Calculated properties

[optB88-vdW//rev-vdW-DF2] reaction HCl* → Cl* + H* on Mo/Si-terminated tetragonal MoSi2(110) (remark: the same calculation in rev-vdW-DF2 missed its lab check; the saddle is mainly another motion than the bond's breaking): activation energy from the adsorbed reactant = 0.04 eV, apparent activation energy relative to the gas-phase reactant = -0.47 eV
[DD-RSH-CAM] alpha-silicon nitride (P31c, no. 159), Br_N defect, Wyckoff position 6c, coordinated by 3 Si at an average distance of 1.73 Å (remark: a charge may not be stable): emission bandwidth at 300 K for hole capture by a center of charge -1 = 0.71 eV
[DFT-PBEsol] intergranular diffusion of Te along the Σ9 (221)[1-10] symmetric tilt boundary in fcc Ag (remark: the same calculation in r2SCAN missed its lab check): segregation energy relative to the most stable site in bulk Ag (negative = favourable) = -0.34 eV
[DFT-r2SCAN] amorphous gallium zinc oxide with an atomic Ga:Zn ratio of 1:2, Zn atom (bonded to 4 O; 2.70 Å from the defect) at an O vacancy holding two H (charge +2; as one H on metal and a hydroxyl; the missing O was bonded to 2 Ga and 1 Zn; nearest metals Ga at 1.8 Å, Ga at 1.9 Å, Zn at 2.3 Å, Zn at 2.7 Å and Zn at 3.6 Å) (remark: not checked against measurements; a learned potential made the glass; without the cell's charged background, about 0.2 eV higher per unit of positive charge; with the core hole its sign may differ): Zn 1s BE shift (initial state only) vs. mean Zn BE of the defect-free film = 0.57 eV, Zn 1s binding energy shift without final-state effects, relative to the same atom in the absence of the defect = 0.51 eV
[HSE06 on r2SCAN geometries] amorphous gallium zinc oxide with an atomic Ga:Zn ratio of 1:5, Ga atom (neighbours O at 1.81, 1.83, 1.88 and 1.92 Å; nearest metal Zn at 3.16 Å; 4.95 Å from the defect) at an O vacancy (charge +1; the missing O was bonded to 1 Ga and 3 Zn; nearest metals Zn at 1.4 Å, Zn at 2.1 Å, Zn at 2.2 Å, Ga at 2.3 Å and Zn at 3.4 Å) (remark: not checked against measurements; a learned potential made the glass; this method's Ga and In couplings were 30 to 70% too small in two measured radicals; the isotropic part lacks core polarization; this form is never the stable one in HSE06): ⁶⁹Ga isotropic hyperfine coupling constant = 41.5 MHz, ⁶⁹Ga hyperfine tensor eigenvalue closest to zero = 39.1 MHz, ⁶⁹Ga HFC tensor principal value of intermediate magnitude = 39.3 MHz, ⁶⁹Ga hyperfine principal value (largest in magnitude) = 46.0 MHz
[r2SCAN-D4//ωB97X-D3(BJ)] gas-phase reaction Al(CH3CH(CH3)O)(CH3)2 + Si(OH)(OSiH3)3 → Al(CH3CH(CH3)O)(CH3)(OH) + Si(CH3)(OSiH3)3, second reactant: a molecular model of a lone silanol; surface modeled: silica (remark: not checked against measurements): heat of reaction ΔH at 298 K = -34.1 kJ/mol
[DFT-r2SCAN] (10-15)[1-210] symmetric tilt grain boundary of hcp Ru (remark: this method missed its lab check): EGB = 1.834 J/m2, V_exc per unit area = 0.25 angstrom
[DFT-HSE06] O_i defect in amorphous In-Ga-Zn oxide, cation ratio In:Ga:Zn = 1:2:1, at a site where it rests at charge 0 as a peroxide ion, with O bonded to Ga at 1.87 Å, Zn at 2.22 Å, and O bonded to Zn at 1.96 Å, In at 2.15 Å, Fermi level at the conduction band minimum, against ½O2 (remark: a learned potential made the glass; not checked against measurements, and a related check on crystals missed; a single hole may be bound too weakly; one site in one model): E_form, charge state -1 = 0.86 eV
[transition-state theory with Eckart tunneling on ωB97M-V//ωB97X-D3(BJ)] gas-phase ligand exchange Rh(acac)3 + AlH3 → RhH(acac)2 + AlH2(acac), acac: acetylacetonate (remark: not checked against measurements): decadic logarithm of the fraction of reactive collisions in the infinite-pressure limit at 100 °C = -9.2, decadic logarithm of the fraction of reactive collisions in the infinite-pressure limit at 200 °C = -8.1, decadic logarithm of the fraction of reactive collisions in the infinite-pressure limit at 300 °C = -7.3, decadic logarithm of the fraction of reactive collisions in the infinite-pressure limit at 400 °C = -6.7
[HSE06 on r2SCAN+rVV10 geometries] Ti-substituted HfO₂ (monoclinic, P21/c) with a Ti cation fraction of 6.25%, in-plane lattice fixed to the polar phase's (001) plane at +1% biaxial strain, most stable orientation of this phase, one Hf₃₀Ti₂O₆₄ special quasirandom structure (remark: not checked against measurements): calculated band gap (counting any defect levels) = 4.68 eV
[r2SCAN-D4//ωB97X-D3(BJ)] gaseous SnMe2(tBu), name: (tert-butyl)dimethyltin (remark: not checked against measurements): first vertical ionization energy = 6.97 eV, ionization energy (adiabatic) = 6.24 eV, vertical electron affinity EA_v = 0.96 eV, adiabatic EA = 1.62 eV, VDE of the anion = 1.93 eV
[r2SCAN+rVV10] t-phase (P42/nmc) ZrO₂ with Al and Gd dopants on 6.25% and 6.25% of the cation sites and compensating vacancies on 3.12% of the O sublattice, cell and ions relaxed to zero stress, single Zr₂₈Al₂Gd₂O₆₂ SQS cell: CN_eff(O) = 3.2, mean bond distance of O to its bonded neighbours = 2.128 angstrom
[DFT-r2SCAN] silicon-I, (S_Si + Clᵢ) complex, total magnetic moment 0 μB for q = +1 and 1 μB for q = 0 (remark: it has rearranged away from the named sites; from an extrapolated curve; such values missed their lab check): E_rel (q = 0, from the q = +1 geometry) = 0.21 eV
[a collision-limit estimate on CCSD(T)//PBE0-D3(BJ)] gas-phase reaction AlMe2Cl(AsH3) → AlMe2Cl + AsH3 (remark: not checked against measurements; at the collision or kT/h limit): maximum possible log10 k∞ at 200 °C, k∞ in s⁻¹ = 13.0
[RPBE//rev-vdW-DF2] CH₂NH(ads) → CH₂N(ads) + H(ads) on the Pt(111) surface: activation energy from the adsorbed reactant = 1.32 eV, apparent activation energy relative to the gas-phase reactant = 0.71 eV
[HSE06 ΔSCF on r2SCAN geometries] In₂O₃ in the amorphous phase, O atom (neighbours In at 2.08 Å (which has 5 O), In at 2.14 Å (6 O), In at 2.18 Å (6 O), In at 2.41 Å (6 O)), defect-free quenched configuration #1 (remark: not checked against measurements; a learned potential made the glass): O 1s core-level shift (CLS) from the mean O binding energy in the pristine film = 0.79 eV